r²SCAN predicts that Hf3TiC4 (Pm-3m) has a mean ε2 of the transitions between bands from 800 to 2500 nm of 25.1, a mean absorption of a small sphere in water from 700 to 1350 nm of 6.5 μm² per μm³ and a mean absorption of a small sphere in water from 400 to 700 nm of 14.6 μm² per μm³.